DFT results

tetragonal ordered Pt3In0.5Al0.5 in P4/mmm / LDA / DOS within ~0.2 eV of E_F 0.743 states/eV per atom
orthorhombic Pt-Cu-Al compound PtCuAl in Imma, under 10 GPa / r2SCAN / DOS within ~0.2 eV of E_F 0.351 states/eV per atom